Within DFT-HSE06, a Ga-for-Al substitution paired with an Al vacancy defect in wurtzite AlN (P63mc) (charge -1, spin 1, about C1 symmetry, nucleus: N with 2 Al at 1.86 Å and 1 Ga at 1.92 Å, 3.53 Å from the atom with the most spin) is found to have an isotropic hyperfine parameter A_iso of ¹⁴N of 16.7 MHz, a ¹⁴N anisotropic hyperfine constant b (A∥ = a + 2b) of 18.4 MHz, a ¹⁴N nuclear quadrupole coupling constant of 4.91 MHz, an asymmetry parameter of the electric-field-gradient (EFG) tensor of 0.29, a spin density integrated over the atom's Voronoi cell of 0.805 electrons and a s contribution to the site's PAW-sphere spin magnetisation of 0.022 electrons. Within DD-PBE0 on HSE06 geometries, a Hg-for-Ga substitution in wurtzite GaN (charge 0, spin 1/2, about Cs symmetry, nucleus: N with 3 Ga at 1.90 to 1.92 Å and 1 Hg at 2.18 Å, 3.59 Å from the atom with the most spin, mean of 2 alike) is found to have an isotropic hyperfine parameter A_iso of ¹⁴N of 1.21 MHz, a ¹⁴N anisotropic hyperfine constant b (A∥ = a + 2b) of 3.09 MHz, a ¹⁴N nuclear quadrupole coupling constant of 0.53 MHz and a spin density integrated over the atom's Voronoi cell of 0.055 electrons.